First-principles data

With r2SCAN, we obtain for Pr2Sn2O5S2 (I4/mmm) a largest spin moment on one atom of 1.851 μB.

With r2SCAN+SOC, we obtain for gadolinium disilicate (C2/m) a largest spin moment on one atom of 6.732 μB and a largest orbital moment on one atom, in size of 0.004 μB.

Calculations on Sr2TiRuO6 (I4/m) (under 10 GPa pressure) with HSE06 yield a largest spin moment on one atom of 1.481 μB.

With r2SCAN, we obtain for VSe (P63/mmc) (+2% uniaxial strain along [0001], other dimensions held) (remark: not the ground state) a largest spin moment on one atom of 2.734 μB, an energy relative to the unstrained cell of 3.128 meV/atom and a uniaxial stress, positive in tension of 2.717 GPa.